Calculated properties

AgCl4 (C2/m, no. 12) was studied in r2SCAN+D3(BJ), where its formation energy from the elements equals -0.32 eV per atom. Within MACE-MPA-0 (machine-learned potential), Ni3PdAu3In2 (Cm, no. 8) is found to have a formation energy from the elements of -0.11 eV per atom.